DFT results

HSE06 + spin-orbit coupling predicts that Nb₂Ru₃Sn₂ [R3m] has a Seebeck tensor component S_aa at 600 K without doping of -209 uV/K, a Seebeck tensor component S_aa at 900 K without doping of -108 uV/K, an intrinsic S_cc(600 K) of -331 uV/K and an intrinsic S_cc(900 K) of -245 uV/K. r2SCAN predicts that Al₂InN₃ [Cc] has a largest component of the Pockels tensor of 1.20 pm/V, a maximum n³r of 13.7 pm/V and a largest n³r divided by the dielectric constant along the field of 1.46 pm/V. r2SCAN predicts that InS₂Tl-III [P6₃/mmc] (300 K) has a lattice heat conductivity of 1.3 W/(m K), an isotope-pure lattice thermal conductivity (LTC) of 1.3 W/(m K), a phonon thermal conductivity κ_ph in grains of size 100 nm of 1.0 W/(m K), a phonon thermal diffusivity of 0.78 mm²/s, a volumetric heat capacity at constant volume of 1.63 MJ/(m³ K) and a mode-heat-capacity-weighted average anharmonic linewidth as a percentage of frequency of 6.9. r²SCAN + spin-orbit coupling predicts that electron transport in beta-O₇Si₂Tm₂ has a max. power factor/τ (T = 300 K) of 2.9 ×10¹⁰ W/(m K² s), a max. power factor/τ (T = 600 K) of 8.0 ×10¹⁰ W/(m K² s) and a max. power factor/τ (T = 900 K) of 14 ×10¹⁰ W/(m K² s).